At the Boltzmann equation in r2SCAN level, La2IrO6 (No. 14) (remark: without scattering by spins) shows a ratio of largest to smallest principal lattice thermal conductivity at 300 K from the phonon Boltzmann equation at the r²SCAN level of 1.30, a lowest directional κ_L at 300 K (r2SCAN, phonon BTE) of 2.77 W/m-K, a κ_l,avg (300 K, phonon BTE, r2SCAN) of 3.08 W/m-K and a direction-averaged κ_L (r2SCAN, 300 K, 50 nm grains) of 1.8 W/m-K.
According to Boltzmann equation in r2SCAN+rVV10, NiGeS (No. 61) (remark: without scattering by electrons) has a ratio of largest to smallest principal lattice thermal conductivity at 300 K from the phonon Boltzmann equation at the r²SCAN level of 1.26, a lowest directional κ_L at 300 K (r2SCAN, phonon BTE) of 13.31 W/m-K and a κ_l,avg (300 K, phonon BTE, r2SCAN) of 15.03 W/m-K.
According to Boltzmann equation in r2SCAN, Y6IrO12 (No. 148) (remark: without scattering by spins) has a ratio of largest to smallest principal lattice thermal conductivity at 300 K from the phonon Boltzmann equation at the r²SCAN level of 1.26, a lowest directional κ_L at 300 K (r2SCAN, phonon BTE) of 5.06 W/m-K and a κ_l,avg (300 K, phonon BTE, r2SCAN) of 5.49 W/m-K.
At the Boltzmann equation in r2SCAN level, SrFe2OS2 (Pmmn) (remark: without scattering by spins) shows a ratio of largest to smallest principal lattice thermal conductivity at 300 K from the phonon Boltzmann equation at the r²SCAN level of 1.46, a lowest directional κ_L at 300 K (r2SCAN, phonon BTE) of 3.75 W/m-K and an average κ_L (r2SCAN, 300 K) of 4.36 W/m-K.
According to Boltzmann equation in r2SCAN, CaPt3O6 (No. 71) (remark: without scattering by electrons) has a ratio of largest to smallest principal lattice thermal conductivity at 300 K from the phonon Boltzmann equation at the r²SCAN level of 5.34, a lowest directional κ_L at 300 K (r2SCAN, phonon BTE) of 6.93 W/m-K and a κ_l,avg (300 K, phonon BTE, r2SCAN) of 18.47 W/m-K.
At the Boltzmann equation in r2SCAN+rVV10 level, MnTe (F-43m) (remark: without scattering by spins) shows a ratio of largest to smallest principal lattice thermal conductivity at 300 K from the phonon Boltzmann equation at the r²SCAN level of 1.00, a lowest directional κ_L at 300 K (r2SCAN, phonon BTE) of 9.37 W/m-K and an average lattice thermal conductivity at 300 K (r2SCAN+rVV10) of 9.37 W/m-K. Experimentally, MnTe (P63/mmc) has a thermal conductivity of 0.013 W/(cm K) (298 K, stoichiometric).
At the Boltzmann equation in r2SCAN level, vanadium(II) selenide (No. 194) (remark: without scattering by spins) shows a ratio of largest to smallest principal lattice thermal conductivity at 300 K from the phonon Boltzmann equation at the r²SCAN level of 1.56, a lowest directional κ_L at 300 K (r2SCAN, phonon BTE) of 15.30 W/m-K and a κ_l,avg (300 K, phonon BTE, r2SCAN) of 18.17 W/m-K.
According to Boltzmann equation in r2SCAN+rVV10, Ga4GeSb2Se (No. 121) has a ratio of largest to smallest principal lattice thermal conductivity at 300 K from the phonon Boltzmann equation at the r²SCAN level of 1.09, a lowest directional κ_L at 300 K (r2SCAN, phonon BTE) of 9.32 W/m-K, an average frequency-normalised phonon broadening at 300 K from r2SCAN including dispersion interactions of 0.9 % and a κ_l,avg (300 K, phonon BTE, r2SCAN) of 9.91 W/m-K.
At the Boltzmann equation in r2SCAN level, alpha-aluminum(III) oxide shows a ratio of largest to smallest principal lattice thermal conductivity at 300 K from the phonon Boltzmann equation at the r²SCAN level of 1.10, a lowest directional κ_L at 300 K (r2SCAN, phonon BTE) of 34.67 W/m-K, a r2SCAN average phonon linewidth-to-frequency ratio at 300 K of 0.7 % and a κ_l,avg (300 K, phonon BTE, r2SCAN) of 35.85 W/m-K. Measurements on Al2O3 (R-3c) find a thermal conductivity of 40 W/(m K) (α, approximate).
At the Boltzmann equation in r2SCAN+rVV10 level, AlSi8As (No. 31) shows a ratio of largest to smallest principal lattice thermal conductivity at 300 K from the phonon Boltzmann equation at the r²SCAN level of 1.98, a lowest directional κ_L at 300 K (r2SCAN, phonon BTE) of 33.84 W/m-K, a mean relative phonon linewidth at 300 K (BTE, r2SCAN) of 0.34 %, a κ_l,avg (300 K, phonon BTE, r2SCAN) of 48.87 W/m-K and an average lattice thermal conductivity at 300 K for a grain size of 20 nm (r2SCAN+rVV10) of 7.19 W/m-K.
According to Boltzmann equation in r2SCAN, double perovskite LiSm2IrO6 (remark: without scattering by spins) has a ratio of largest to smallest principal lattice thermal conductivity at 300 K from the phonon Boltzmann equation at the r²SCAN level of 1.31, a lowest directional κ_L at 300 K (r2SCAN, phonon BTE) of 3.36 W/m-K and an average κ_L (r2SCAN, 300 K) of 3.86 W/m-K.
According to Boltzmann equation in r2SCAN, orthorhombic Gd2TiO5 (remark: without scattering by spins) has a ratio of largest to smallest principal lattice thermal conductivity at 300 K from the phonon Boltzmann equation at the r²SCAN level of 1.78, a lowest directional κ_L at 300 K (r2SCAN, phonon BTE) of 5.25 W/m-K and an average κ_L (r2SCAN, 300 K) of 6.7 W/m-K.
According to Boltzmann equation in r2SCAN, BaHo2NiO5 (No. 71) (temperature: 300) has a ratio of largest to smallest principal lattice thermal conductivity at 300 K from the phonon Boltzmann equation at the r²SCAN level of 1.50, a r2SCAN average phonon linewidth-to-frequency ratio at 300 K of 4.2 % and a fraction of the phonon thermal conductivity carried by interband tunneling at 300 K (r2SCAN BTE) of 12.00 %.
At the Boltzmann equation in r2SCAN+rVV10 level, Fe2VSe3 (No. 11) (remark: without scattering by spins) shows a ratio of largest to smallest principal lattice thermal conductivity at 300 K from the phonon Boltzmann equation at the r²SCAN level of 6.64, a lowest directional κ_L at 300 K (r2SCAN, phonon BTE) of 1.29 W/m-K and an average lattice thermal conductivity at 300 K (r2SCAN+rVV10) of 5.7 W/m-K.
According to Boltzmann equation in r2SCAN, gadolinium orthoaluminate perovskite (No. 62) (remark: without scattering by spins) has a ratio of largest to smallest principal lattice thermal conductivity at 300 K from the phonon Boltzmann equation at the r²SCAN level of 1.28, a lowest directional κ_L at 300 K (r2SCAN, phonon BTE) of 8.64 W/m-K and an average κ_L (r2SCAN, 300 K) of 9.9 W/m-K.
According to Boltzmann equation in r2SCAN, CaZn7O8 (No. 156) has a ratio of largest to smallest principal lattice thermal conductivity at 300 K from the phonon Boltzmann equation at the r²SCAN level of 1.09, a lowest directional κ_L at 300 K (r2SCAN, phonon BTE) of 12.71 W/m-K, a mean relative phonon linewidth at 300 K (BTE, r2SCAN) of 1.33 % and an average κ_L (r2SCAN, 300 K) of 13.1 W/m-K.